Computed values

Crystal, Symmetry, Method, Remark, Result
La2O3(0001) [P-3m1]/Sr3GaN3(0001) [P6_3/m] junction, -, r2SCAN+rVV10, -, ideal work of separation 1.00 J/m^2; shortest interatomic distance across the interface 2.23 Å; interfacial dipole shift 0.928 eV
vertical Mo0.25W0.75Te2/WSeS heterostructure of monolayers, -, r2SCAN+rVV10, -, binding energy between the layers 17.6 meV Å⁻²; interlayer distance 3.63 Å; dipole-induced potential step at the interface -0.0948 eV
InGaSb (12.5% In)/In0.3125Al0.6875As0.75Sb0.25 interface grown on GaSb(001), -, HSE06 + spin-orbit coupling, -, CBO (second layer relative to the first layer) 0.0726 eV; VBO (first layer relative to the second layer) 0.579 eV; theoretical energy gap of the first layer 0.453 eV; theoretical energy gap of the second layer 1.10 eV
Fm-3m Au(111) on P-3m1 La2O2Se(01-11), -, r2SCAN+rVV10, this method failed a lab check: work of separation, ideal work of separation 0.913 J/m^2
In0.5Ga0.5As0.0625Sb0.9375/In0.0625Al0.25Ga0.6875Sb interface grown on In0.125Al0.875Sb(001), -, HSE06 + spin-orbit coupling, -, CBO (second layer relative to the first layer) 0.332 eV; VBO (first layer relative to the second layer) 0.122 eV; theoretical energy gap of the first layer 0.239 eV; theoretical energy gap of the second layer 0.693 eV
P63/mmc Tb(0001) on Fddd TiSi2(001), -, r2SCAN+rVV10, -, ideal work of separation 3.03 J/m^2; shortest interatomic distance across the interface 2.71 Å; work function of the film minus that of the substrate -0.250 eV
Ba2HfTiO6, Fm-3m, r2SCAN, -, net spin moment 0.00 μB/atom
TiSi(001) [Pnma]/ZnTe(110) [F-43m] interface, -, r2SCAN+rVV10 with HSE06 band edges, this method failed a lab check: a barrier's change between two metals on one substrate, φ_Bn 1.04 eV; φ_Bp 0.989 eV